Computed values

* ordered Mg1.5Zn1.5Ga4 in Immm: RPBE (remark: relaxed again to a volume 9% larger than its try's) adsorption energy of H by RPBE 0.111 eV, adsorption energy of CO by RPBE -0.28 eV, adsorption energy of H less that of CO by RPBE 0.39 eV
* Al1 Au11 Ca1 (110) in C2/m: RPBE adsorption energy of H by RPBE -0.05 eV, adsorption energy of Cl by RPBE -0.97 eV, adsorption energy of H less that of Cl by RPBE 0.91 eV
* Bi1 In1 K2 (110) in Pbcm: RPBE (remark: relaxed again to a c axis 9% longer than its try's) adsorption energy of H by RPBE 0.07 eV, adsorption energy of OH by RPBE -0.74 eV, adsorption energy of H less that of OH by RPBE 0.81 eV
* In1 Mo3 Te3 (10-10) in P63/m: RPBE adsorption energy of H by RPBE 0.60 eV, adsorption energy of OH by RPBE -0.135 eV, adsorption energy of H less that of OH by RPBE 0.74 eV